DFT results

Task: estimate the DFT (r2SCAN) result for In on Hf's site next to Ta on Hf's site in monoclinic HfO2 (P21/c) (charge 0) (remark: such values missed their lab check).
Answer: defect-induced change in the 1s binding energy of one oxygen atom 1.2 Å from the center of the defect (initial-state model, relative to the perfect crystal) 0.21 eV, defect-induced change in the 1s binding energy of one oxygen atom 1.3 Å from the center of the defect (initial-state model, relative to the perfect crystal) 0.25 eV, defect-induced change in the 1s binding energy of one oxygen atom 2.4 Å from the center of the defect (initial-state model, relative to the perfect crystal) 0.56 eV, initial-state ΔE$_B$(O 1s), defective minus perfect crystal, for a single atom 2.6 Å from the defect centre (lower signed value of 2 site types there) -0.24 eV, initial-state ΔE$_B$(O 1s) w.r.t. perfect crystal (one atom at r = 2.6 Å from defect center, higher-valued of 2 site types at this r) 0.10 eV and defect-induced change in the 1s binding energy of one oxygen atom 2.7 Å from the center of the defect (initial-state model, relative to the perfect crystal) -0.08 eV

Task: estimate the DFT (r2SCAN) result for Ga on Al's site next to a vacancy of O in alpha-Al2O3 (R-3c) (charge -2) (remark: such values missed their lab check).
Answer: initial-state ΔE$_B$(O 1s) w.r.t. perfect crystal (one atom at r = 3.1 Å from defect center, higher-valued of 2 site types at this r) -0.48 eV, initial-state ΔE$_B$(O 1s), defective minus perfect crystal, for a single atom 3.2 Å from the defect centre (lower signed value of 2 site types there) -1.02 eV and initial-state ΔE$_B$(O 1s) w.r.t. perfect crystal (one atom at r = 3.2 Å from defect center, higher-valued of 2 site types at this r) -0.72 eV

Q: What does DFT (r2SCAN) give for fluorine on the oxygen site paired with lanthanum on the zirconium site (F$_{\mathrm{O}}$–La$_{\mathrm{Zr}}$) in ordered Hf$_{0.5}$Zr$_{0.5}$O$_2$ (Pc) (polar orthorhombic, layer-by-layer Hf/Zr ordering on (001), defect charge 0, O site (nearest neighbors: 2 Zr at 2.04–2.16 Å, 1 Hf at 2.13 Å)) (remark: such values missed their lab check)?
A: The defect-induced change in the 1s binding energy of one oxygen atom 4.8 Å from the center of the defect (initial-state model, relative to the perfect crystal) is 0.24 eV.

Task: estimate the DFT (r2SCAN) result for zirconium on the yttrium site (Zr$_{\mathrm{Y}}$) in cubic yttria (charge state -1, at the Y site coordinated by 6 O at 2.25–2.33 Å) (remark: such values missed their lab check).
Answer: defect-induced change in the 1s binding energy of one oxygen atom 4.3 Å from the center of the defect (initial-state model, relative to the perfect crystal) -0.42 eV and defect-induced change in the 1s binding energy of one oxygen atom 5.4 Å from the center of the defect (initial-state model, relative to the perfect crystal) -0.38 eV

Task: estimate the DFT (r2SCAN) result for fluorine on the oxygen site paired with indium on the gallium site (F$_{\mathrm{O}}$–In$_{\mathrm{Ga}}$) in β-gallium(III) oxide (C2/m) (defect charge +1, 6-fold Ga site (Ga–O 1.94–2.07 Å) and 3-fold O site (O–Ga 1.84–1.94 Å)) (remark: such values missed their lab check).
Answer: defect-induced change in the 1s binding energy of one oxygen atom 4.4 Å from the center of the defect (initial-state model, relative to the perfect crystal) 0.46 eV

Task: estimate the DFT (r2SCAN) result for Mg on Sc's site next to interstitial H in cubic Sc2O3 (Ia-3) (charge 0, on the Sc site with 6 O at 2.08 to 2.16 Å) (remark: such values missed their lab check).
Answer: initial-state O 1s core-level shift (CLS) in binding energy vs. pristine bulk, mean over 2 atoms 3.5 Å from the defect centre 0.06 eV and defect-induced change in the 1s binding energy of one oxygen atom 3.9 Å from the center of the defect (initial-state model, relative to the perfect crystal) 0.03 eV

Task: estimate the DFT (r2SCAN) result for germanium on the zirconium site paired with strontium on the zirconium site (Ge$_{\mathrm{Zr}}$–Sr$_{\mathrm{Zr}}$) in monoclinic zirconium dioxide (q = -2) (remark: such values missed their lab check).
Answer: initial-state ΔE$_B$(O 1s), defective minus perfect crystal, for a single atom 3.3 Å from the defect centre (lower signed value of 2 site types there) -0.90 eV, initial-state ΔE$_B$(O 1s) w.r.t. perfect crystal (one atom at r = 3.3 Å from defect center, higher-valued of 2 site types at this r) -0.81 eV, initial-state ΔE$_B$(O 1s), defective minus perfect crystal, for a single atom 3.4 Å from the defect centre (lower signed value of 2 site types there) -1.12 eV, initial-state ΔE$_B$(O 1s) w.r.t. perfect crystal (one atom at r = 3.4 Å from defect center, higher-valued of 2 site types at this r) -0.11 eV, defect-induced change in the 1s binding energy of one oxygen atom 3.8 Å from the center of the defect (initial-state model, relative to the perfect crystal) 0.01 eV and defect-induced change in the 1s binding energy of one oxygen atom 4.0 Å from the center of the defect (initial-state model, relative to the perfect crystal) -0.70 eV

Q: What does DFT (r2SCAN) give for aluminum on the silicon site paired with fluorine on the oxygen site (Al$_{\mathrm{Si}}$–F$_{\mathrm{O}}$) in ZrSiO$_4$ (zirconium orthosilicate) (I4$_1$/amd) (q = 0) (remark: such values missed their lab check)?
A: The defect-induced change in the 1s binding energy of one oxygen atom 4.1 Å from the center of the defect (initial-state model, relative to the perfect crystal) is -0.05 eV and the defect-induced change in the 1s binding energy of one oxygen atom 4.9 Å from the center of the defect (initial-state model, relative to the perfect crystal) is 0.29 eV.

Task: estimate the DFT (r2SCAN) result for gallium on the titanium site paired with an oxygen vacancy (Ga$_{\mathrm{Ti}}$–V$_{\mathrm{O}}$) in rutile (titania) (q = +1) (remark: such values missed their lab check).
Answer: defect-induced change in the 1s binding energy of one oxygen atom 3.8 Å from the center of the defect (initial-state model, relative to the perfect crystal) 0.06 eV, defect-induced change in the 1s binding energy of one oxygen atom 4.3 Å from the center of the defect (initial-state model, relative to the perfect crystal) 0.46 eV, defect-induced change in the 1s binding energy of one oxygen atom 4.9 Å from the center of the defect (initial-state model, relative to the perfect crystal) 0.41 eV, defect-induced change in the 1s binding energy of one oxygen atom 5.1 Å from the center of the defect (initial-state model, relative to the perfect crystal) -0.10 eV and defect-induced change in the 1s binding energy of one oxygen atom 6.2 Å from the center of the defect (initial-state model, relative to the perfect crystal) 0.12 eV